First-principles data

Calculations on a surface W atom (bonded to 10 W, and to C and Co of the adsorbate; level with the adsorbate-free surface's top heavy atom) beside reacted CoCp(CO)2 (split into C6H5CoO (on W) and CO (on W)) on bare W(110) (coverage 0.88 per nm²) with r2SCAN+rVV10 (remark: other products may be lower) yield a minimum W–W bond length of 2.67 angstrom, a d_max(W–W) of 3.28 angstrom, a surface–adsorbate W–C bond length of 2.25 angstrom and a surface–adsorbate W–Co bond length of 2.42 angstrom.